Computed values

Nb6RuPd (space group No. 200) by PET-OMat-S (machine-learned potential) → shear modulus (Hill average) 76.30 GPa, Young's modulus (Hill average) 201.8 GPa, elastic constant C11 343.7 GPa, elastic constant C12 112.6 GPa, elastic constant C44 57.44 GPa, highest zone-centre vibration of the computed cell 287.5 cm⁻¹
Mg12PdIn3 (space group No. 123) by PET-OMat-S (machine-learned potential) → shear modulus (Hill average) 17.08 GPa, Young's modulus (Hill average) 45.07 GPa, elastic constant C11 60.42 GPa, elastic constant C12 29.81 GPa, elastic constant C13 35.65 GPa, elastic constant C33 51.82 GPa
TiMo2RuN4 (space group P-3m1) by PET-MAD-S 1.6 (machine-learned potential) (remark: doubtful: the cell is unstable against strain in DFT) → shear modulus (Hill average) 132.4 GPa, Young's modulus (Hill average) 340.4 GPa, elastic constant C11 400.0 GPa, elastic constant C12 179.4 GPa, elastic constant C13 186.3 GPa, elastic constant C33 491.8 GPa
Pt12Sn3Pb (space group Im-3m) by PET-OMAD-S (machine-learned potential) → shear modulus (Hill average) 56.31 GPa, Young's modulus (Hill average) 154.4 GPa, highest zone-centre vibration of the computed cell 168.9 cm⁻¹, energy of mixing from Pt3Sn and Pt3Pb in the Pm-3m structure 0.268 meV/atom, Poisson's ratio (Hill average) 0.371, longitudinal speed of sound in a polycrystal 3.842 km/s
MoCoGe (space group Pnma) by SevenNet-l3i5 (machine-learned potential) → shear modulus (Hill average) 55.23 GPa, Young's modulus (Hill average) 152.2 GPa, Poisson's ratio (Hill average) 0.378, longitudinal speed of sound in a polycrystal 5.498 km/s, transverse speed of sound in a polycrystal 2.433 km/s, elastic Debye temperature 343.4 K
Ni2CuAl2 (space group No. 160) by EAM (force field) (remark: doubtful: it relaxed to a cell whose proportions differ from the given one's by over 8%) → shear modulus (Hill average) 25.93 GPa, Young's modulus (Hill average) 68.80 GPa, elastic constant C11 105.9 GPa, elastic constant C12 46.49 GPa, elastic constant C13 39.60 GPa, elastic constant C33 134.3 GPa
SrTe (space group No. 194) by SevenNet-l3i5 (machine-learned potential) → shear modulus (Hill average) 14.99 GPa, Young's modulus (Hill average) 38.58 GPa, elastic constant C11 45.33 GPa, elastic constant C12 21.61 GPa, elastic constant C13 19.60 GPa, elastic constant C33 60.30 GPa
Mn2FeNi (space group No. 119) by SevenNet-l3i5 (machine-learned potential) (remark: doubtful: it relaxed to a cell whose proportions differ from the given one's by over 8%) → shear modulus (Hill average) 61.56 GPa, Young's modulus (Hill average) 165.6 GPa, elastic constant C11 221.7 GPa, elastic constant C12 129.4 GPa, elastic constant C13 177.7 GPa, elastic constant C33 218.4 GPa